compound, symmetry, functional, result
Ba3 Ga2 Si2, Immm, DFT (r2SCAN), volume 30.6 Å³ per atom
Ir2 Rh1 Ti1, P4/mmm, DFT (r2SCAN), elastic constant (C11) 457 GPa; elastic constant (C12) 208 GPa; elastic constant (C13) 228 GPa; elastic constant (C33) 432 GPa; elastic constant (C44) 225 GPa; elastic constant (C66) 224 GPa
In2 O5 Ti1, Pnma, DFT (r2SCAN), "electrons per atom (filled shells, In 5s) 0.6; band centre from the valence band top (filled shells, In 5s) -4.46 eV; electrons per atom (filled shells, In 5p) 0.7; band centre from the valence band top (filled shells, In 5p) -2.80 eV; electrons per atom (filled shells, Ti 3d) 1.9; band centre from the valence band top (filled shells, Ti 3d) -2.85 eV"
Cs2KNp3O12, R-3m, DFT (r2SCAN), electron density of states mass 21 m_e; effective density of conduction states at 300 K 2.4e+21 per cm³; distance to the next conduction band 0.01 eV; hole mass 5.8 m_e; hole density of states mass 5.2 m_e; effective density of valence states at 300 K 3e+20 per cm³
Ag2 Br8 Cs1 Ru1, P-1, hybrid DFT (HSE06), computed band gap 0.40 eV
Pt1 Sc1 Si2, Pnma, DFT (r2SCAN), formation energy -0.90 eV per atom
Zr2Pd9Sb, P4/mmm, DFT (r2SCAN), bulk modulus 175 GPa
Mn2 N1 Zn1, Cmcm, DFT (r2SCAN), states at the Fermi level per eV per atom of its element (Mn 3d) 0.40; states at the Fermi level per eV per atom of its element (Zn 3d) 0.008; states at the Fermi level per eV per atom of its element (N 2p) 0.11